First-principles data

| crystal | space group | case | functional | remark | result |
|---|---|---|---|---|---|
| ZrMn2Ge2 | I4/mmm, tetragonal | (100) slab, film 7.5 angstroms in thickness | PET-OMat-S (machine-learned potential) | - | surface energy σ 1.79 J/m2 |
| ZnCsAs | C2/m, monoclinic | (010) slab, film 6.3 angstroms in thickness | r²SCAN+SOC | - | IP 3.65 eV |
| RhTa | P4/mmm, tetragonal | (101) slab, film 13.7 angstroms in thickness | HSE06 hybrid DFT | doubtful: it includes the strain energy of another functional's geometry | surface energy σ 2.37 J/m2 |
| ZrCu2F8 | I422, tetragonal | (101) slab, film 9.4 angstroms in thickness | r²SCAN+D3(BJ)-ATM | - | calculated energy band gap 1.50 eV |
| Ti2Nb5Mo | I4/mmm | (100) surface, 11.4 Å film | r²SCAN+D3(BJ)-ATM | - | surface energy σ 2.43 J/m2 |
| La3Mn2N5 | Immm | (100) surface, 5.4 Å film | DFT (PBEsol) | not the ground state; doubtful: the cell's symmetry or starting geometry may have kept it from a lower structure | work function φ 3.38 eV |
| CuNi3Fe2 | P4/mmm, tetragonal | (110) slab, film 10.5 angstroms in thickness | r²SCAN+rVV10 | - | total magnetic moment per atom 1.28 Bohr magnetons per atom |
| Al3Pd | Pnma, orthorhombic | (100) slab, film 6.7 angstroms in thickness | DFT-LDA | doubtful: it includes the strain energy of another functional's geometry | surface energy σ 1.35 J/m2 |
| Li2GeF6 | P42/mnm | (100) surface, 9.2 Å film | N12 | - | IP 7.98 eV |
| CoRh8 | I4/mmm, tetragonal | - | r2SCAN meta-GGA | not the ground state | ΔEf 0.03 eV atom⁻¹ |
| Nb2SrBa3O9 | P-3m1, trigonal | chromium substitutional on niobium, substituted fraction x = 1/4 | B3PW91 | - | calculated largest spacing between adjacent energy levels near the Fermi level 2.542 eV; calculated HOMO-LUMO energy gap ΔEHL 2.542 eV; net spin magnetisation per cell 1 μ_B; maximum local spin moment 1.007 μ_B |
| CoCu3Ni | Cm | - | r2SCAN meta-GGA | - | calculated energy band gap 0.00 eV |
| AgZnGaS3 | Cm | (010) surface, 7.6 Å film | DFT-LDA | - | conduction band minimum below the vacuum level 4.26 eV |
| ordered Cd0.8Zn0.2O | R3m, rhombohedral | (11-20) slab, film 7.0 angstroms in thickness | MACE-MPA-0 (machine-learned potential) | - | surface energy σ 0.64 J/m2 |
| Ni8Pt | I4/mmm, tetragonal | - | DFT (PBEsol) | - | lowest zone-centre optic mode frequency (negative when imaginary) 141.0 cm^-1 |
| TiNbGe | P4/nmm | (100) surface, 10.8 Å film | WC | - | work function φ 3.57 eV |